First-principles data

formula  space group  case  method  result
Al5RhY  P4/mmm, no. 123  Cd atom occupying an Al lattice site (12-fold site), 5% Cd substitution  r2SCAN  lattice constant a 4.285 Å; lattice constant c 6.911 Å; mean distance from the doped site to its 12 nearest neighbours 3.046 Å; change in volume per atom 0.934 %
In5GaSe3S3  Cm  sheet, 1 layer  rVV10  ionization potential 6.2 eV